Compound, System, Method, Electron effective mass m* [m₀]
zircon lutetium orthovanadate, "ε_biax = +3% in the (001) plane, all other strains zero", DFT-PBEsol, 1.15